DFT results

Zr3As (space group P42/n), (310) surface by r2SCAN+rVV10 → work function 3.35 eV
FeCo4 (space group I4/m) by r2SCAN meta-GGA → density 8.80 g/cm³, energy above competing phases 84 meV/atom, cohesive energy 4.72 eV/atom, states at Fermi level 0.68 per eV per atom
Hf2Ni3Al5 (space group Fm-3m, cubic) by r2SCAN meta-GGA → density 7.52 g/cm³, cohesive energy 4.95 eV/atom, states at Fermi level 0.742 per eV per atom
ZnInAlTe4 (space group I-4, tetragonal) by r2SCAN meta-GGA → volume 32.9 Å³/atom